an isolated pair of neutral Fe and Ni atoms, lowest electronic state found, head-on collision, by centre-of-mass energy / scalar-relativistic Hartree-Fock (remark: not checked against measurements) / r_min at 3 eV: 1.967 Å / r_min at 10 eV: 1.538 Å / r_min at 30 eV: 1.226 Å / r_min at 100 eV: 0.937 Å / r_min at 300 eV: 0.717 Å / r_min at 1000 eV: 0.521 Å
isolated neutral F–Ba atom pair, energies in the center-of-mass system, collision at zero impact parameter, lowest state found / scalar-relativistic LDA (remark: not checked against measurements) / r_min at 1000 eV: 0.4915 Å / r_min at 3000 eV: 0.3258 Å
an isolated pair of neutral Pd and Tl atoms, lowest electronic state found, head-on collision, by centre-of-mass energy / scalar-relativistic PBE0 (remark: not checked against measurements) / r_min at 1000 eV: 0.754 Å / r_min at 3000 eV: 0.554 Å
isolated neutral Y–Tl atom pair, energies in the center-of-mass system, collision at zero impact parameter, lowest state found / scalar-relativistic Hartree-Fock (remark: not checked against measurements; lacks spin-orbit coupling, which matters here) / r_min at 1 eV: 2.440 Å / r_min at 3 eV: 2.237 Å / r_min at 10 eV: 1.915 Å / r_min at 30 eV: 1.590 Å / r_min at 100 eV: 1.254 Å
isolated neutral K–Ti atom pair, energies in the center-of-mass system, collision at zero impact parameter, lowest state found / scalar-relativistic r2SCAN (remark: not checked against measurements; r2SCAN's free Ti atom has a configuration that isn't the lowest in CCSD(T)) / r_min at 1 eV: 2.141 Å / r_min at 3 eV: 1.860 Å / r_min at 10 eV: 1.554 Å / r_min at 30 eV: 1.269 Å / r_min at 100 eV: 0.951 Å / r_min at 300 eV: 0.715 Å
isolated neutral Nb–Re atom pair, energies in the center-of-mass system, collision at zero impact parameter, lowest state found / scalar-relativistic LDA (remark: not checked against measurements; lacks spin-orbit coupling, which matters here) / r_min at 1 eV: 1.576 Å / r_min at 3 eV: 1.546 Å / r_min at 10 eV: 1.469 Å / r_min at 30 eV: 1.340 Å / r_min at 100 eV: 1.142 Å
isolated neutral Ti–Mo atom pair, energies in the center-of-mass system, collision at zero impact parameter, lowest state found / scalar-relativistic CCSD(T) (remark: not checked against measurements) / r_min at 1 eV: 1.584 Å / r_min at 3 eV: 1.516 Å / r_min at 10 eV: 1.389 Å / r_min at 30 eV: 1.225 Å / r_min at 100 eV: 1.004 Å / r_min at 300 eV: 0.800 Å
an isolated pair of neutral F and Co atoms, lowest electronic state found, head-on collision, by centre-of-mass energy / scalar-relativistic r2SCAN (remark: not checked against measurements) / r_min at 300 eV: 0.567 Å / r_min at 1000 eV: 0.3933 Å / r_min at 3000 eV: 0.2486 Å
isolated neutral He–Kr atom pair, energies in the center-of-mass system, collision at zero impact parameter, lowest state found / scalar-relativistic r2SCAN (remark: this method missed its lab check on noble gases' repulsion below 80 eV) / r_min at 1 eV: 2.001 Å / r_min at 3 eV: 1.680 Å / r_min at 10 eV: 1.307 Å / r_min at 30 eV: 0.947 Å / r_min at 100 eV: 0.632 Å / r_min at 300 eV: 0.4201 Å
isolated neutral Co–Te atom pair, energies in the center-of-mass system, collision at zero impact parameter, lowest state found / scalar-relativistic PBE0 (remark: not checked against measurements) / r_min at 1 eV: 1.812 Å / r_min at 3 eV: 1.731 Å / r_min at 10 eV: 1.571 Å / r_min at 30 eV: 1.363 Å / r_min at 100 eV: 1.098 Å / r_min at 300 eV: 0.863 Å
an isolated pair of neutral Se and Sr atoms, lowest electronic state found, head-on collision, by centre-of-mass energy / scalar-relativistic PBE0 (remark: not checked against measurements) / r_min at 1 eV: 1.973 Å / r_min at 3 eV: 1.890 Å / r_min at 10 eV: 1.703 Å / r_min at 30 eV: 1.442 Å / r_min at 100 eV: 1.132 Å / r_min at 300 eV: 0.860 Å
isolated neutral Ca–Tc atom pair, energies in the center-of-mass system, collision at zero impact parameter, lowest state found / scalar-relativistic MP2 (remark: not checked against measurements; far from CCSD(T), as second order isn't enough) / r_min at 10 eV: 1.490 Å